According to r²SCAN, the fcc Cu Σ13 (320)[001] symmetric tilt grain boundary containing In (substituting on the most compressed Cu site, one solute atom per 0.69 nm²) (remark: this method missed its lab check) has a segregation energy from a substitutional site in bulk Cu (negative if bound) of 0.06 eV.

At the r²SCAN level, sulfur at the coincidence-lattice interface of copper (111) with the nitrogen-terminated (111) face of TiN (most stable interstitial site, one solute atom per 0.66 nm², matched at 4:3 surface cells, rotated by 30°, TiN strained by -2.4% and -2.4%) (remark: not checked against measurements; an idealized interface, with no sites tried inside the TiN) shows a segregation energy from a substitutional site in bulk Cu (negative if bound) of 1.58 eV.

According to r²SCAN, Bi segregant at the Al-terminated Cu(111)/α-Al$_2$O$_3$(0001) coincidence interface (substituting for Cu 1.6 Å from the interface plane, one solute atom per 0.72 nm², matched at 13:4 surface cells, rotated by 13.9°, Al2O3 strained by -4.2% and -4.2%) (remark: not checked against measurements; an idealized interface, with no sites tried inside the Al2O3; the cell's two interfaces act on each other across the thin layer) has a segregation energy from a substitutional site in bulk Cu (negative if bound) of -1.04 eV.

At the r²SCAN level, Zn at the Cu(111)/bcc Ta(110) coincidence interface (substituting for Cu 3.1 Å from the interface plane, one solute atom per 0.78 nm², matched at 14:10 surface cells, rotated by 10.2°, Ta strained by 3.1% and -2.7%) (remark: not checked against measurements; an idealized interface, with no sites tried inside the Ta) shows a segregation energy from a substitutional site in bulk Cu (negative if bound) of -0.07 eV.

At the r²SCAN level, Al at the Cu(111)/TaN(0001) coincidence interface with Ta-terminated WC-type TaN (most stable interstitial site, one solute atom per 0.66 nm², matched at 4:3 surface cells, rotated by 30°, TaN strained by -0.6% and -0.6%) (remark: not checked against measurements; an idealized interface, with no sites tried inside the TaN) shows a segregation energy from a substitutional site in bulk Cu (negative if bound) of 0.69 eV.

According to r²SCAN, Mn at the coincidence-lattice interface between Cu(111) and Si-terminated 3C-SiC(111) (substituting on the most open Cu site, one solute atom per 0.72 nm², matched at 13:9 surface cells, rotated by 13.9°, SiC strained by -1.4% and -1.4%) (remark: not checked against measurements; an idealized interface, with no sites tried inside the SiC) has a segregation energy from a substitutional site in bulk Cu (negative if bound) of -0.04 eV.